First-principles data

[r2SCAN+rVV10] a free-standing (-111) film of 5 cation layers cut from monoclinic (P21/c) ZrO2, with 6 H2O taken up on each face per 44 Å² cell (remark: not checked against measurements): surface stress σs parallel to the 6.76 Å side of the cell (+ tensile, − compressive) = 0.95 N/m, surface stress f⊥ (perpendicular to the 6.76 Å cell edge, positive for tension) = 1.26 N/m, magnitude of the surface shear stress along the 6.76 Å cell edge = 0.04 N/m